Simulation summary

Q: What does r²SCAN+rVV10 give for Y4PdPtAl2 (space group Pmm2) (1 + 1 superlattice)?
A: The calculated band gap E_g is 0.00 eV.

Task: estimate the PBEsol result for Ba2Sr3Pd (space group Immm).
Answer: average volume per atom 47.4 Å^3/atom

Task: estimate the PBEsol result for CaScCuSe3 (space group P21/m).
Answer: formation energy per atom -1.45 eV/atom

Q: What does r²SCAN give for TiGaRuIr (space group F-43m) (1 + 1 superlattice) (remark: doubtful: the gap is so narrow that the bands may be crossed or inverted)?
A: The calculated band gap E_g is 0.06 eV.

Task: estimate the r²SCAN result for ordered Ag2PbSe1.5S1.5 (space group Cm) ((2+2) SL).
Answer: formation energy per atom -0.17 eV/atom

Q: What does r²SCAN give for Cd4CoCu3 (space group P4/mmm)?
A: The density of electronic states g(E) within roughly 0.4 eV on either side of the Fermi level is 0.309 states/eV per atom, the spin polarization around the Fermi energy is -18.22 % and the maximum site-projected spin moment is 1.827 Bohr magnetons.

Q: What does r²SCAN give for ordered Ba0.5Ca0.5Ag2 (space group Pmma) ((2+2) SL)?
A: The 589 nm reflectivity is 64.65 %, the refractive index n (λ = 589 nm) is 1.587, the optical extinction coefficient at a wavelength of 589 nm is 3.356, the refractive index n (λ = 193 nm) is 0.992 and the optical extinction coefficient at a wavelength of 193 nm is 1.423.

Q: What does RPA@r²SCAN give for Hf2Sn (space group I4/mmm)?
A: The formation energy per atom is -0.35 eV/atom.

Q: What does PET-OMat-S (machine-learned potential) give for ordered CrCoSi0.5Ge0.5 (space group P-3m1) ((2+2) SL)?
A: The formation energy per atom is -0.22 eV/atom.

Q: What does LDA give for La2AgAuIn6 (space group P4mm) (1 + 1 superlattice) (remark: doubtful: differences from other cells or methods may come from unequal k-meshes, smearings or other settings)?
A: The density of electronic states g(E) within roughly 0.4 eV on either side of the Fermi level is 0.373 states/eV per atom.

Task: estimate the rVV10 result for NbS2H (space group R3m).
Answer: elastic stiffness constant C44 12.39 GPa and Poisson's ratio (Hill) 0.257

Task: estimate the HSE06 result for TaTiSi (space group P4/mbm) ((1+1) SL).
Answer: density of electronic states g(E) within roughly 0.4 eV on either side of the Fermi level 0.458 states/eV per atom

Q: What does RPA@r²SCAN give for Li2TaNbO4 (space group P-6m2) (1 + 1 superlattice)?
A: The formation energy per atom is -2.57 eV/atom.

Task: estimate the r²SCAN result for Nb2Cd3Ir3 (space group R-3m) ((1+1) SL).
Answer: calculated band gap E_g 0.00 eV

Q: What does r²SCAN give for ZrTa3Sn2 (space group Fmm2)?
A: The formation energy per atom is 0.09 eV/atom.

Task: estimate the HSE06 result for Cd2Mg4S2Te3Se (space group Cm).
Answer: formation energy per atom -1.03 eV/atom